Ir<sub>7</sub>Ta (Fm-3m) / GFN1-xTB (tight binding) / bulk modulus: 236 GPa
Ga<sub>2</sub>AgMg<sub>6</sub> (P-62m) / DFT (r2SCAN) / bulk modulus: 53 GPa
NiPtGe4 (P21212) / DFT (r2SCAN) / bulk modulus: 122 GPa
ordered In<sub>1.75</sub>Al<sub>0.25</sub>NP (P3m1) / PET-OMat-S (machine-learned potential) / bulk modulus: 80 GPa
MgScSi6 (P4/mmm), on the lattice of MgScGa6 / DFT (r2SCAN) / bulk modulus: 54 GPa
Zn<sub>3</sub>IrZr<sub>4</sub> (Pmmm) / DFT (PBEsol) / bulk modulus: 132 GPa
PtZrSb (Pnma) / PET-OMat-S (machine-learned potential) / bulk modulus: 143 GPa
InB6As7 (R3) / DFT (PBEsol) / bulk modulus: 119 GPa
Rb2KCu3P2 (R-3m, no. 166) / DFT (PBEsol) / bulk modulus: 28 GPa
AlNiCoNb (F-43m) / DFT (LDA) (remark: doubtful) / bulk modulus: 222 GPa
Sc<sub>2</sub>GeSe<sub>4</sub> (Fd-3m) / GAM / bulk modulus: 45 GPa
Ga<sub>2</sub>Mn (P4/mmm) / optPBE-vdW / bulk modulus: 93 GPa
wurtz-stannite Ag2HgGeS4 (Pmn21) / MACE-MPA-0+D3(BJ) (machine-learned potential) / bulk modulus: 57 GPa
Ag<sub>2</sub>YbP<sub>2</sub> (P-3m1), at the lattice parameters of YbZn<sub>2</sub>P<sub>2</sub> / DFT (PBEsol) / bulk modulus: 111 GPa
W2Ta3C5 (R-3m) / PET-OMAD-S (machine-learned potential) / bulk modulus: 328 GPa
IrAgNi2Al4 (R-3m) / PET-OMat-S (machine-learned potential) / bulk modulus: 154 GPa
Ni<sub>2</sub>LaMgP<sub>2</sub> (P-3m1) / DFT (r2SCAN) / bulk modulus: 114 GPa
W<sub>4</sub>Ta<sub>3</sub> (I4/mmm) / DFT (PBEsol) / bulk modulus: 272 GPa
Ni<sub>2</sub>GeSe<sub>4</sub> (Fd-3m) / DFT (LDA) / bulk modulus: 88 GPa
TiAgB (P-3m1) / MACE-MPA-0 (machine-learned potential) / bulk modulus: 122 GPa
CsScTe2 (P63/mmc), on the lattice of RbScTe2 / DFT (r2SCAN) / bulk modulus: 41 GPa
Hf<sub>5</sub>Sb<sub>4</sub> (P6<sub>3</sub>/mcm) / DFT (PBEsol) / bulk modulus: 122 GPa
MnMoV<sub>3</sub>Ti<sub>3</sub> (R-3) / DFT (PBEsol) / bulk modulus: 171 GPa
Al<sub>4</sub>TlRh<sub>5</sub> (P4/mmm) / DFT (PBEsol) / bulk modulus: 187 GPa
YSi<sub>3</sub> (Pm-3m) / DFT (PBEsol) / bulk modulus: 93 GPa
Pt2NiGa (P4/mmm) / DFT (r2SCAN) / bulk modulus: 224 GPa
Cd<sub>4</sub>Pd<sub>4</sub>La<sub>3</sub> (Immm) / DFT (PBEsol) / bulk modulus: 86 GPa
GaN<sub>4</sub> (C2/m) / PET-OMat-S (machine-learned potential) / bulk modulus: 101 GPa
Ni<sub>3</sub>Pt<sub>3</sub>Co<sub>2</sub> (Pm) / EAM (force field) / bulk modulus: 204 GPa
Ba5Sr3Ca2Zn2 (I4mm), I4mm order with 53% unlike pairs / PET-OMat-S (machine-learned potential) / bulk modulus: 12 GPa
MgCdSe2 (Amm2), on the lattice of MgCdTe2 / hybrid DFT (HSE06) / bulk modulus: 12 GPa
Co<sub>5</sub>Ti (F-43m) / DFT (r2SCAN) (remark: doubtful) / bulk modulus: 178 GPa